First-principles data

At the PET-MAD level, a monoclinic Be1 Cu4(11-2) slab [P21/m, #11] shows an adsorption energy of intact H2O from a machine-learned potential, with geometries optimized by the same potential of -0.52 eV.

At the r2SCAN+rVV10 level, LiGeSi3As4 [Cm] shows an incompressibility of 27 GPa.

According to PBEsol, monoclinic ordered Zn7In0.5Ga1.5O10 [P2/m, #10] has a D_calc of 5.89 g/cm^3 and a decomposition energy ΔE_d (compound minus competing phases) of 19 meV atom⁻¹.

At the r2SCAN level, monoclinic O6 Si2 Ti1 [C2/c, #15] shows an average volume per atom of 14.0 Å^3/atom.

At the r2SCAN+rVV10 level, monoclinic Bi2 Mg1 O4 [P21/c, #14] shows a calculated band gap of 2.97 eV.

At the r2SCAN level, TiSn3Ge4O12 [P-1] shows an average volume per atom of 15.2 Å^3/atom.

According to r2SCAN+rVV10, a tetragonal Cs8 I6 Pd1(114) slab [P4/mmm, #123] has a specific surface energy of 0.20 J m-2.

At the an optimally tuned hybrid (PBE-based) level, rhombohedral K1 Nd1 Te2 [R-3m, #166] (remark: 4f levels left out) shows a min. direct gap minus E_g (optimally tuned hybrid DFT) of 0.85 eV, a tuned short-range Hartree–Fock exchange fraction of 37.3 % and a quadratic spread of the Wannier function used to tune the functional of 3.33 Å².

According to r2SCAN+rVV10, the (01-18) surface of GdCd7Zn8SbTe7Se8 [R3m] (remark: may be polar) has a specific surface energy of 0.49 J m-2.

According to r2SCAN, a tetragonal Al2 Hf1 Nb1(100) slab [I4/mmm, #139] has a specific surface energy of 1.84 J m-2.

According to r2SCAN+rVV10, the (001) surface of ZrMoN [P4/nmm] has a work function Φ of 2.88 eV.

According to r2SCAN+rVV10, a cubic Ac4 Si3(211) slab [I-43d, #220] has a specific surface energy of 1.02 J m-2.